First-principles data

formula & symmetry & system & theory & remark & result \\
\hline
As2 Ga3 In1 Sb2 & R3m, no. 160 & - & vdW-DF2 & - & energy of formation -0.18 eV/atom \\
Al4 Ga3 Sb7 & R3m, no. 160 & - & PET-MAD-S 1.6+D3(BJ) (machine-learned potential) & - & lowest optical phonon at the zone centre (negative if imaginary) 25.34 cm⁻¹; mean lattice thermal conductivity at 300 K 31.49 W/(m K); lattice thermal conductivity across the c axis at 300 K 33.03 W/(m K); lattice thermal conductivity along the c axis at 300 K 28.40 W/(m K); mean lattice thermal conductivity at 300 K with a single isotope of each element 32.04 W/(m K) \\
Al4 Sb2 Sn1 Te1 & I$\bar{4}$2m, no. 121 & - & DFT-r2SCAN & - & density 4.150 g/cm³; mean distance to the nearest neighbour 2.663 Å; lattice constant a 6.199 Å; lattice constant c 12.45 Å; mean distance from Al to its 4 nearest neighbours 2.689 Å \\
F1 Na3 Te1 & Pm$\bar{3}$m, no. 221 & - & r²SCAN+D4 & - & lowest optical phonon at the zone centre (negative if imaginary) 114.7 cm⁻¹; mean electronic relative permittivity 3.711; long-wavelength refractive index (mean over directions) 1.926; birefringence (extraordinary less ordinary index) 0.000 \\
Br2 Cs1 I4 In2 Y1 & P1, no. 1 & -1% uniaxial strain along [001] & DFT-r2SCAN & doubtful: the differences between the cells may be largely numerical noise or rounding & energy relative to the unstrained cell 0.142 meV/atom \\
Mg4TeS3 & Cm & - & DFT-PBEsol & - & bulk modulus 50 GPa \\
Ba1 Ca2 O5 Sr2 & C2/m, no. 12 & - & DFT-r2SCAN & doubtful & hole mass (harmonic mean over directions) 0.950 m_e \\
NaAgSe & F-43m & - & TASK & - & hole mass (harmonic mean over directions) 0.390 m_e \\
BaSi2 & P6/mmm & -3% biaxial strain in the (11-20) plane, other dimensions held & DFT-PBEsol & - & lowest optical phonon at the zone centre (negative if imaginary) -69.08 cm⁻¹ \\
MgHg5Se4Te2 & P31m & - & DFT-r2SCAN & - & volume 30.9 Å³/atom \\
Ge1 Sb1 Zr1 & P4/nmm, no. 129 & - & SevenNet-l3i5 (machine-learned potential) & - & lowest optical phonon at the zone centre (negative if imaginary) 46.84 cm⁻¹ \\
Cd1 Mg1 Se5 Zn3 & Imm2, no. 44 & - & DFT-r2SCAN & - & static permittivity 9.1 \\
dehydroxylated pyrophyllite (Al$_{2}$Si$_{4}$O$_{11}$) & P$\bar{1}$, no. 2 & - & sX-LDA & - & computed smallest direct gap 5.787 eV \\
O1 Pb1 Sn1 Sr2 & P4/mmm, no. 123 & - & DFT-r2SCAN & doubtful: the cell and its end members may not have kept one structure & energy of mixing from Sr3SnO and Pb3SnO in the Pm-3m structure -78.70 meV/atom \\
Hf1 Se3 Te1 Zr1 & P3m1, no. 156 & - & r²SCAN+rVV10 & - & density of states within about 0.2 eV of the Fermi level 0.139 states/eV per atom \\
Ba1 O1 Pb2 Sb2 Sr1 & Imm2, no. 44 & - & DFT-PBEsol & - & energy of formation -1.00 eV/atom \\